Calculated properties

| formula | symmetry | case | theory | theoretical energy gap [eV] |
|---|---|---|---|---|
| BaZnBiH (barium zinc bismuth hydride) | P3m1 | at the lattice parameters of SrZnBiH | HSEsol | 1.35 |